First-principles data

Q: What does DFT (PBE) give for Ni5Au3 (I4/mmm) (-2% biaxial strain in the (110) plane)?
A: The density of states within about 0.2 eV of the Fermi energy is 1.469 states/eV per atom, the spin polarization ratio near the Fermi energy is -72.42 %, the largest on-site spin moment is 0.575 μ_B, the ΔE vs. the undeformed cell is 6.905 meV/atom and the half-trace of the in-plane stress tensor (compression negative) is -4.302 GPa.